DFT results

Task: estimate the HSE06-D3(BJ)//r²SCAN+rVV10 result for the reaction Zr* + 4 F* + 2 Si(CH3)3(OCH3)(g) → Zr vacancy + ZrF2(OCH3)2(g) + 2 SiF(CH3)3(g) at a top Zr atom (originally bonded to 6 F) on (100) surface of β-ZrF4 (A = 1.54 nm² per surface cell) (remark: r2SCAN+rVV10 missed its lab check on which materials etch).
Answer: overall reaction energy per atom removed 2.81 eV

Q: What does HSE06-D3(BJ)//r²SCAN+rVV10 give for the reaction Al* + 3 F* + 3 Sn(acac)2(g) → Al vacancy + Al(acac)3(g) + 3 SnF(acac)(g) at a top Al atom (originally bonded to 5 F) on α-AlF3(11-20) slab (A = 1.39 nm² per surface cell) (remark: r2SCAN+rVV10 missed its lab check on which materials etch)?
A: The overall reaction energy per atom removed is 2.05 eV.

Q: What does ωB97M-V//r²SCAN+rVV10 give for the reaction Al* + 3 F* + H2(g) → Al vacancy + AlHF2(g) + HF(g) at a top Al atom (originally bonded to 2 O and 2 F) on amorphous Al2O3 (7.2 F nm⁻²) (A = 1.11 nm² per surface cell) (remark: r2SCAN+rVV10 missed its lab check on which materials etch; one patch of a glass that a learned potential made; the surface is metastable, as it has a lower form)?
A: The overall reaction energy per atom removed is 4.67 eV.